| Compound | Space group | System | Method | Typical nearest-neighbour Re–Re separation [angstrom] | Typical separation of Re from its nearest Al neighbour [angstrom] | Typical nearest-neighbour Al–Al separation [angstrom] |
|---|---|---|---|---|---|---|
| Al | Fm-3m | randomly placed Re atoms on Al sites, 12.0 per 100 lattice sites | GGA-PBEsol | 3.08 | 2.64 | 2.71 |